The reaction [C2F3O2]* + MoO2Cl2 → Cl* + [C2F3O2]MoO2Cl* at a full inhibitor layer of CF3COOH (bound by CF3COOH + OH* → C2O2F3* + H2O; 3.6 per nm²), less one molecule per cell, on a-Al2O3 with a surface OH coverage of 7.2 per nm² (A = 1.11 nm² per cell) was studied in optB88-vdW//r²SCAN+rVV10 (remark: not checked against measurements; one patch of a glass that a learned potential made; the slab has a lower form), where its apparent activation energy relative to the separated reactants equals 0.46 eV and its activation energy Ea referenced to the adsorbed state equals 1.62 eV.